First-principles data

According to DFT-r2SCAN, NdGdCu2O2S2 in P4mm has a density-of-states mass of conduction electrons of 0.40 m_e, a conduction band effective density of states Nc at room temperature of 6.3e+18 cm⁻³, an energy of the next same-spin conduction band above the lowest conduction band of 0.33 eV, a hole effective mass of 1.3 m_e, a density of states effective mass of holes of 2.7 m_e and a valence-band effective DOS at room temperature of 1.1e+20 cm⁻³.
At the DFT-r2SCAN level, thallium strontium tantalum oxide (Tl₂SrTa₂O₇) in I4/mmm, No. 139 shows a density-of-states mass of conduction electrons of 1.1 m_e, a conduction band effective density of states Nc at room temperature of 2.9e+19 cm⁻³, an energy offset of the second conduction band from the first of 0.10 eV, a hole effective mass of 1.5 m_e, a density of states effective mass of holes of 4.5 m_e and a valence-band effective DOS at room temperature of 2.4e+20 cm⁻³.
At the r2SCAN+rVV10 level, C26H32N2 in P-1 shows a density-of-states mass of conduction electrons of 4.5 m_e, a conduction band effective density of states Nc at room temperature of 2.4e+20 cm⁻³, an energy offset of the second conduction band from the first of 1.36 eV, a hole effective mass of 8.7 m_e, a density of states effective mass of holes of 9.0 m_e and a valence-band effective DOS at room temperature of 6.8e+20 cm⁻³.
At the DFT-r2SCAN level, ZnS in P3m1 shows a density-of-states mass of conduction electrons of 0.20 m_e, a conduction band effective density of states Nc at room temperature of 2.3e+18 cm⁻³, an energy offset of the second conduction band from the first of 0.01 eV, a hole effective mass of 1.4 m_e, a density of states effective mass of holes of 1.9 m_e and a valence-band effective DOS at room temperature of 6.7e+19 cm⁻³. In experiments on ZnS (phase not stated), the hole mass is 0.59 m_e.
According to DFT-r2SCAN, Cs₃VO(CO₃)(O₂)₂ in Cm, No. 8 has a density-of-states mass of conduction electrons of 6.5 m_e, a conduction band effective density of states Nc at room temperature of 4.1e+20 cm⁻³, an energy offset of the second conduction band from the first of 0.24 eV, a hole effective mass of 28 m_e, a density of states effective mass of holes of 20 m_e and a valence-band effective DOS at room temperature of 2.3e+21 cm⁻³.
According to r2SCAN+U, zinc manganese oxide (Zn₃Mn₃O₈) in C2/m, No. 12 has a density-of-states mass of conduction electrons of 0.96 m_e, a conduction band effective density of states Nc at room temperature of 2.3e+19 cm⁻³, an energy of the next same-spin conduction band above the lowest conduction band of 0.65 eV, a spin splitting between the conduction band edges of 1.24 eV, a hole effective mass of 2.0 m_e and a density of states effective mass of holes of 1.3 m_e.
At the DFT-r2SCAN level, SrCeCuSeS₂ in Cmcm, No. 63 shows a density-of-states mass of conduction electrons of 1.1 m_e, a conduction band effective density of states Nc at room temperature of 2.9e+19 cm⁻³, an energy of the next same-spin conduction band above the lowest conduction band of 0.18 eV, a density of states effective mass of holes of 34 m_e, a valence-band effective DOS at room temperature of 4.9e+21 cm⁻³ and an energy offset ΔE to the next same-spin valence band of 0.00 eV.
At the r2SCAN+rVV10 level, C17H20N2O in P1 shows a density-of-states mass of conduction electrons of 8.9 m_e, a conduction band effective density of states Nc at room temperature of 6.6e+20 cm⁻³, an energy offset of the second conduction band from the first of 0.03 eV, a hole effective mass of 16 m_e, a density of states effective mass of holes of 10 m_e and a valence-band effective DOS at room temperature of 8.3e+20 cm⁻³.
According to DFT-r2SCAN, potassium calcium magnesium hydride (K₃CaMg₂H₉) in P3̄m1, No. 164 has a density-of-states mass of conduction electrons of 1.2 m_e, a conduction band effective density of states Nc at room temperature of 3.5e+19 cm⁻³, an energy offset of the second conduction band from the first of 0.92 eV, a hole effective mass of 2.9 m_e, a density of states effective mass of holes of 11 m_e and a valence-band effective DOS at room temperature of 9.2e+20 cm⁻³.
According to r2SCAN+rVV10, potassium zinc gold selenide (KZnAuSe₂) in Cmme, No. 67 has a density-of-states mass of conduction electrons of 0.41 m_e, a conduction band effective density of states Nc at room temperature of 6.6e+18 cm⁻³, an energy offset of the second conduction band from the first of 0.55 eV, a hole effective mass of 0.42 m_e, a density of states effective mass of holes of 0.86 m_e and a valence-band effective DOS at room temperature of 2e+19 cm⁻³.
According to r2SCAN+rVV10, K₂HgSnTe₂Se₂ in Fmm2, No. 42 has a density-of-states mass of conduction electrons of 0.37 m_e, a conduction band effective density of states Nc at room temperature of 5.6e+18 cm⁻³, an energy offset of the second conduction band from the first of 1.87 eV, a hole effective mass of 0.72 m_e, a density of states effective mass of holes of 2.9 m_e and a valence-band effective DOS at room temperature of 1.2e+20 cm⁻³.
At the r2SCAN+U level, AmGe2VO7 in C2 shows a density-of-states mass of conduction electrons of 8.3 m_e, a conduction band effective density of states Nc at room temperature of 6e+20 cm⁻³, an energy of the next same-spin conduction band above the lowest conduction band of 0.56 eV, a spin splitting between the conduction band edges of 1.69 eV, a hole effective mass of 12 m_e and a density of states effective mass of holes of 7.7 m_e.